Simulation summary

According to LDA on r²SCAN+rVV10 geometries, an antipolar Pbca ZrO2 (100) slab in vacuum (6 cation layers) (hkl in the 10.1 × 5.3 × 5.1 Å cell setting, 1×2 surface supercell, pristine surfaces) (remark: not checked against measurements) has a surface formation energy (mean of both faces) of 1.95 J m⁻², an excess energy over the monoclinic bulk crystal (space group P21/c) of 568.9 meV per cation, a parent bulk phase energy with the monoclinic (P21/c) bulk set to zero of 26.4 meV per cation and a vacuum-level difference ΔE_vac between the two sides (absolute value) of 0.00 eV.

According to PBEsol on r²SCAN+rVV10 geometries, a free-standing (100) film of 2 cation layers cut from antipolar orthorhombic (Pbca) Hf0.5Zr0.5O2 (indexed on a 10.0 × 5.2 × 5.1 Å cell, Hf and Zr in alternate planes, bare) (remark: not checked against measurements) has a surface formation energy (mean of both faces) of 1.67 J m⁻², an excess energy over the monoclinic bulk crystal (space group P21/c) of 1422.6 meV per cation, a parent bulk phase energy with the monoclinic (P21/c) bulk set to zero of 40.9 meV per cation and a vacuum-level difference ΔE_vac between the two sides (absolute value) of 0.00 eV.

According to HSE06 on r²SCAN+rVV10 geometries, a free-standing (100) film of 6 cation layers cut from monoclinic (P21/c) HfO2 (at -1.5% biaxial strain, bare) (remark: not checked against measurements) has a surface formation energy (mean of both faces, relative to the equally strained crystal) of 1.87 J m⁻², a total energy minus that of the strain-free bulk P21/c structure of 537.4 meV per cation, a relative energy of the identically strained bulk counterpart (unstrained monoclinic P21/c bulk taken as zero) of 23.9 meV per cation and a vacuum-level difference ΔE_vac between the two sides (absolute value) of 0.00 eV.

At the r²SCAN on r²SCAN+rVV10 geometries level, a free-standing (100) film of 8 cation layers cut from α-PbO2-type (Pbcn) TiO2 (indexed on a 4.5 × 5.5 × 4.9 Å cell, bare) (remark: not checked against measurements) shows a surface formation energy (mean of both faces) of 1.48 J m⁻² and a vacuum-level difference ΔE_vac between the two sides (absolute value) of 0.01 eV.

According to rev-vdW-DF2, the (001) surface of TiSi (Pnma) (outer planes as cut: Si/Ti/Ti/Si at depths of 0.0/0.1/1.4/1.5 Å, axes: 6.5 × 3.6 × 5.0 Å) (remark: not checked against measurements) has a surface formation energy of 2.63 J m⁻².

According to r²SCAN on r²SCAN+rVV10 geometries, a freestanding (110) film of cubic-phase CeO2 (fluorite, space group Fm-3m) with a thickness of 8 cation layers (nothing adsorbed on either face) (remark: not checked against measurements) has a surface formation energy (mean of both faces) of 1.22 J m⁻², an energy relative to the bulk cubic (fluorite, Fm-3m) phase of 395.5 meV per cation and a vacuum-level difference ΔE_vac between the two sides (absolute value) of 0.00 eV.

According to PBEsol on r²SCAN+rVV10 geometries, a free-standing (100) film of 8 cation layers cut from α-PbO2-type (Pbcn) SnO2 (indexed on a 4.7 × 5.7 × 5.2 Å cell, bare) (remark: not checked against measurements) has a surface formation energy (mean of both faces) of 1.72 J m⁻², a relative energy with respect to the bulk rutile phase (P42/mnm) of 445.4 meV per cation, a total energy of the uncleaved crystal relative to that of bulk rutile (space group P42/mnm) of 42.4 meV per cation and a vacuum-level difference ΔE_vac between the two sides (absolute value) of 0.00 eV.

At the r²SCAN+rVV10 on rescaled PBEsol geometries level, the (4 3 -3) surface of MoSi2 (C11b structure, unreconstructed, vicinal to (110)) (remark: not checked against measurements) shows a surface formation energy of 2.74 J m⁻².

According to r²SCAN+rVV10, an unsupported ultrathin film of alpha-phase Ga2O3 (corundum, R-3c) consisting of 8 cation layers parallel to (01-12) (bare slab, Miller indices for a 5.0 × 5.0 × 13.4 Å cell) (remark: not checked against measurements) has a surface formation energy (mean of both faces) of 1.78 J m⁻², an energy relative to the bulk β (C2/m) phase of 368.2 meV per cation, an energy of the crystal that it was cut from relative to the bulk β (C2/m) phase of -1.3 meV per cation and a vacuum-level difference ΔE_vac between the two sides (absolute value) of 0.00 eV.

According to rev-vdW-DF2, the (1 1 0) facet of CoSi (P2_13) (outer planes as cut: Co/Co/CoSi/Si at depths of 0.0/0.2/0.9/1.5 Å) (remark: not checked against measurements) has a surface formation energy (at mid-range chemical potentials) of 3.29 J m⁻², a surface formation energy (Si-poor limit) of 3.05 J m⁻² and a surface formation energy (Si-rich limit) of 3.54 J m⁻².

At the one-shot HSE06 on r²SCAN+rVV10 orbitals and geometries level, a freestanding (110)-oriented rutile GeO2 (P42/mnm) film 4 cation layers thick (2×1 surface unit cell, area 36 Å², H2O adsorbed on both sides, 5 on each) (remark: the same calculation in r2SCAN+rVV10 missed its lab check) shows a surface formation energy (mean of both faces, relative to the crystal and free H2O at 0 K) of -0.73 J m⁻² and an integral adsorption energy per H2O, starting from the uncovered film (negative for exothermic uptake) of -0.785 eV.

According to HSE06 on r²SCAN+rVV10 geometries, a free-standing (10-11) film of 4 cation layers cut from hexagonal (P-3m1) La2O3 (bare slab, Miller indices for a 3.9 × 3.9 × 6.1 Å cell) (remark: not checked against measurements) has a surface formation energy (mean of both faces) of 1.21 J m⁻², an energy relative to the bulk hexagonal (P-3m1) phase of 516.4 meV per cation and a vacuum-level difference ΔE_vac between the two sides (absolute value) of 0.01 eV.